Calculated properties

According to PET-MAD-S 1.6 (machine-learned potential), ordered Ta0.25Nb0.75Pd2 (No. 12) has a formation energy of -0.4 eV per atom. According to DFT-r2SCAN, PdTa2 (No. 69) has a density of states within about 0.2 eV of the Fermi level of 0.739 states/eV per atom, a mean Fermi velocity of 4.661 10⁵ m/s, a Drude plasma energy (mean over directions) of 5.782 eV, a resistivity times mean free path, ρλ (mean over directions) of 8.405 10⁻¹⁶ Ω m² and an energy relative to the P4/nmm structure of 35.85 meV/atom. According to PBEsol+DMFT, GePd3 (No. 221) has a largest lasting moment of a d shell in the paramagnet of 0.015 μB, a largest instantaneous moment of a d shell of 0.717 μB and a mass enhancement of the quasiparticles of 1.063. According to DFT-PBEsol, GeRu2W (No. 123) has a lowest optical phonon at the zone centre (negative if imaginary) of 111.7 cm⁻¹. According to DFT-HSE06, GeNa2PbSe3Te (No. 8) has a calculated band gap of 2.0 eV. At the PET-OMat-S (machine-learned potential) level, TiCrIr6 (P4/mmm) shows an elastic constant C44 of 246.0 GPa, a Poisson's ratio (Hill average) of 0.230, a longitudinal speed of sound in a polycrystal of 5.485 km/s, a transverse speed of sound in a polycrystal of 3.247 km/s and an elastic Debye temperature of 442.0 K. According to DFT-PBEsol, Ge2N2S (No. 139) (remark: without LO-TO splitting) has a highest zone-center phonon of 676 cm⁻¹. At the HISS level, V2Tl (I4/mmm) shows a density of states within about 0.2 eV of the Fermi level of 0.397 states/eV per atom and a mean Fermi velocity of 6.190 10⁵ m/s.